- amorphous SiO2 with 4.1 OH per nm², etch step (*O)3SiF + HF(g) → (*O)2SiF2 + *OH (HF breaking the Si-O back bond), at a site where one Si atom starts bonded to F at 1.58, O at 1.60, O at 1.61, O at 1.63 Å, 1.45 nm² cell: transition-state theory on ωB97M-V//r²SCAN+rVV10 (remark: r2SCAN+rVV10 missed its lab check on barriers; one patch of a glass that a learned potential made; one site of one small amorphous model; the reference surface relaxed to a lower form; the surface is metastable, as it has a lower form) log10(k/s⁻¹) from the adsorbed state at 25 °C -10.1, log10(k/s⁻¹) from the adsorbed state at 250 °C -0.3, log10(k/s⁻¹) from the adsorbed state at 600 °C 4.9